- InAl4AsPSb3 in Cm, monoclinic: PBEsol (remark: doubtful) electron effective mass 0.32 m₀
- GeC in P42/mnm, tetragonal: PBEsol (remark: doubtful) electron effective mass 0.37 m₀
- ZrS2 in R-3m, rhombohedral, two-dimensional (2D) nanosheet, 1-layer-thick film: vdW-DF3-opt1 electron effective mass 0.47 m₀
- Sn2GeS2Se4 in C2/m, monoclinic: LDA electron effective mass 0.35 m₀